Calculations on Mg2SnSiO6 (space group R3) with PBEsol+U (remark: doubtful) yield a directionally averaged hole effective mass (harmonic mean) of 2.086 m_e.